Computed values

| Formula | Space group | Method | Average volume per atom [Å³ per atom] |
|---|---|---|---|
| Sc6Fe2Al | Immm | r2SCAN | 20.4 |